Calculated properties

| crystal | case | theory | remark | result |
|---|---|---|---|---|
| wz-AlN with a cation-site Ga concentration of 8.33% | stress-free, one quasi-random Al44Ga4N48 cell, lowest unconstrained path found for polarization reversal in 48 formula units | DFT-LDA | not checked against measurements | switching barrier 95.9 meV per formula unit |
| Pca2₁ Hf0.5Zr0.5O2 | (111) film at -3% biaxial strain, one quasi-random Hf16Zr16O64 cell, lowest unconstrained path found for polarization reversal in 32 formula units | DFT-LDA | not checked against measurements; the path passes a structure below both polar states | switching barrier 20.0 meV per formula unit |
| aluminum-doped Hf0.5Zr0.5O2 in the polar Pca2_1 phase, Al on 6.25% of cation sites with compensating V_O on 1.56% of O sites | (001) film at -1% biaxial strain, one quasi-random Hf15Zr15Al2O63 cell, lowest unconstrained path found for polarization reversal in 32 formula units | r²SCAN+rVV10 | not checked against measurements | switching barrier 30.6 meV per formula unit |
| polar orthorhombic (Pca21) ZrO2 | (111) film at +1% biaxial strain, uniform polarization reversal with the polar and spacer layers swapping roles | r²SCAN+rVV10 | not checked against measurements | switching barrier 38.3 meV per formula unit; spontaneous polarization (half the charge switched along c) 51.1 μC/cm²; spontaneous polarization (normal to the film) 29.4 μC/cm² |
| wz-AlN with a cation-site Y concentration of 16.7% | (0001) film at +3% biaxial strain, one quasi-random Al40Y8N48 cell, uniform polarization reversal through the layered hexagonal structure | DFT (PBEsol) | not checked against measurements | switching barrier 181.8 meV per formula unit; energy of the reversed state relative to the start, with the dopants left in place 1.9 meV per formula unit |
| lanthanum- and germanium-doped Pca2_1 ZrO2 with the two dopants on 6.25% and 3.12% of the cation sites respectively and 1.56% of the O sites vacant for charge compensation | stress-free, one quasi-random Zr29La2GeO63 cell, uniform polarization reversal with the polar and spacer layers swapping roles | HSE06 on r²SCAN+rVV10 geometries | not checked against measurements; includes an atom's hop to another site | switching barrier 23.9 meV per formula unit |
| magnesium-doped HfO2 in the polar Pca2_1 phase, Mg on 3.12% of cation sites with compensating V_O on 1.56% of O sites | (111) film at -3% biaxial strain, one quasi-random Hf31MgO63 cell, uniform polarization reversal with oxygen crossing the cation planes, through Pbcm | DFT-LDA | not checked against measurements | switching barrier 134.6 meV per formula unit; energy of the reversed state relative to the start, with the dopants left in place 0.6 meV per formula unit; spontaneous polarization (half the charge switched along c) 65.7 μC/cm² |
| yttrium-doped Hf0.5Zr0.5O2 in the polar Pca2_1 phase, Y on 6.25% of cation sites with compensating V_O on 1.56% of O sites | (111) film at -1% biaxial strain, one quasi-random Hf15Zr15Y2O63 cell, uniform polarization reversal through the tetragonal structure | DFT-LDA | not checked against measurements; probably an upper bound | switching barrier 43.5 meV per formula unit |
| polar orthorhombic (Pca21) Hf0.5Zr0.5O2 with Gd on 6.25% of the cation sites and compensating vacancies on 1.56% of the O sites | (111) film at +3% biaxial strain, one quasi-random Hf15Zr15Gd2O63 cell, uniform polarization reversal with oxygen crossing the cation planes, through Pbcm | DFT (PBEsol) | not checked against measurements | switching barrier 165.3 meV per formula unit; energy of the reversed state relative to the start, with the dopants left in place -5.5 meV per formula unit; spontaneous polarization (half the charge switched along c) 74.0 μC/cm² |
| polar orthorhombic (Pca21) HfO2 with Ca on 6.25% of the cation sites and compensating vacancies on 3.12% of the O sites | stress-free, one quasi-random Hf30Ca2O62 cell, lowest unconstrained path found for polarization reversal in 32 formula units | DFT (r2SCAN) | not checked against measurements | switching barrier 31.5 meV per formula unit |
| calcium-doped HfO2 in the polar Pca2_1 phase, Ca on 3.12% of cation sites with compensating V_O on 1.56% of O sites | (111) film at 0% biaxial strain, one quasi-random Hf31CaO63 cell, uniform polarization reversal with oxygen crossing the cation planes, through Pbcm | DFT (PBEsol) | not checked against measurements | switching barrier 166.6 meV per formula unit; energy of the reversed state relative to the start, with the dopants left in place -0.1 meV per formula unit; spontaneous polarization (half the charge switched along c) 66.3 μC/cm² |
| strontium-doped HfO2 in the polar Pca2_1 phase, Sr on 3.12% of cation sites with compensating V_O on 1.56% of O sites | stress-free, one quasi-random Hf31SrO63 cell, uniform polarization reversal through the tetragonal structure | r²SCAN+rVV10 | not checked against measurements | switching barrier 75.8 meV per formula unit; energy of the reversed state relative to the start, with the dopants left in place 30.1 meV per formula unit; spontaneous polarization (half the charge switched along c) 49.3 μC/cm² |
| gadolinium- and scandium-doped Pca2_1 Hf0.5Zr0.5O2 with the two dopants on 3.12% and 3.12% of the cation sites respectively and 1.56% of the O sites vacant for charge compensation | stress-free, one quasi-random Hf15Zr15GdScO63 cell, uniform polarization reversal with the polar and spacer layers swapping roles | r²SCAN+rVV10 | not checked against measurements; the band's highest image may be no saddle; another path to the same state is lower | switching barrier 98.4 meV per formula unit |
| polar orthorhombic (Pca21) ZrO2 with Sc on 6.25% of the cation sites and Ta on 6.25% of the cation sites | stress-free, one quasi-random Zr28Sc2Ta2O64 cell, uniform polarization reversal with oxygen crossing the cation planes, through Pbcm | HSE06 on r²SCAN+rVV10 geometries | not checked against measurements | switching barrier 159.2 meV per formula unit |
| ZrO2 doped with 12.5% Nb (cation-site basis) in the polar orthorhombic Pca2_1 phase, with 3.12% cation vacancies (cation-site basis) as charge compensation | stress-free, one quasi-random Zr27Nb4O64 cell, uniform polarization reversal with oxygen crossing the cation planes, through Pbcm | DFT (PBEsol) | not checked against measurements | switching barrier 136.2 meV per formula unit; energy of the reversed state relative to the start, with the dopants left in place 0.9 meV per formula unit; spontaneous polarization (half the charge switched along c) 66.4 μC/cm² |
| wz-AlN with a cation-site La concentration of 16.7% | (0001) film at -3% biaxial strain, one quasi-random Al40La8N48 cell, lowest unconstrained path found for polarization reversal in 48 formula units | HSE06 on r²SCAN+rVV10 geometries | not checked against measurements | switching barrier 49.6 meV per formula unit |
| wurtzite GaN with Sc on 41.7% of the cation sites | (0001) film at +3% biaxial strain, one quasi-random Ga28Sc20N48 cell, uniform polarization reversal through the layered hexagonal structure | HSE06 on r²SCAN+rVV10 geometries | not checked against measurements | switching barrier 127.6 meV per formula unit |
| germanium-doped ZrO2 in the polar Pca2_1 phase, Ge on 6.25% of cation sites | (001) film at 0% biaxial strain, one quasi-random Zr30Ge2O64 cell, uniform polarization reversal through the tetragonal structure | r²SCAN+rVV10 | not checked against measurements | switching barrier 21.7 meV per formula unit; energy of the reversed state relative to the start, with the dopants left in place 10.5 meV per formula unit; spontaneous polarization (half the charge switched along c) 43.4 μC/cm² |
| Al:HfO2 (polar Pca2_1, 12.5% cation substitution, dopants clustered on adjacent sites, compensating vacancies on 3.12% of O sites) | stress-free, Hf28Al4O62 cell, uniform polarization reversal with oxygen crossing the cation planes, through Pbcm | DFT-LDA | not checked against measurements | switching barrier 146.8 meV per formula unit; energy of the reversed state relative to the start, with the dopants left in place 48.8 meV per formula unit; spontaneous polarization (half the charge switched along c) 80.7 μC/cm² |
| strontium-doped ZrO2 in the polar Pca2_1 phase, Sr on 3.12% of cation sites with compensating V_O on 1.56% of O sites | (111) film at -2% biaxial strain, one quasi-random Zr31SrO63 cell, lowest unconstrained path found for polarization reversal in 32 formula units | DFT (r2SCAN) | not checked against measurements | switching barrier 26.1 meV per formula unit |
| wz-Ga0.75Sc0.25N with a cation-site B concentration of 4.17% | stress-free, one quasi-random Ga34Sc12B2N48 cell, lowest unconstrained path found for polarization reversal in 48 formula units | r²SCAN+rVV10 | not checked against measurements | switching barrier 87.3 meV per formula unit |
| barium-doped ZrO2 in the polar Pca2_1 phase, Ba on 3.12% of cation sites with compensating V_O on 1.56% of O sites | (001) film at +2% biaxial strain, one quasi-random Zr31BaO63 cell, uniform polarization reversal through the tetragonal structure | DFT-LDA | not checked against measurements; the tetragonal structure is no minimum here, so the path may pass by others | switching barrier 42.5 meV per formula unit; energy of the reversed state relative to the start, with the dopants left in place 34.7 meV per formula unit; spontaneous polarization (half the charge switched along c) 44.5 μC/cm² |
| aluminum-doped HfO2 in the polar Pca2_1 phase, Al on 6.25% of cation sites with compensating V_O on 1.56% of O sites | (001) film at -2% biaxial strain, one quasi-random Hf30Al2O63 cell, uniform polarization reversal through the tetragonal structure | HSE06 on r²SCAN+rVV10 geometries | not checked against measurements | switching barrier 67.1 meV per formula unit |
| silicon-doped ZrO2 in the polar Pca2_1 phase, Si on 6.25% of cation sites | (111) film at -1% biaxial strain, one quasi-random Zr30Si2O64 cell, uniform polarization reversal with the polar and spacer layers swapping roles | DFT (PBEsol) | not checked against measurements | switching barrier 12.4 meV per formula unit; energy of the reversed state relative to the start, with the dopants left in place -3.0 meV per formula unit; spontaneous polarization (half the charge switched along c) 42.4 μC/cm² |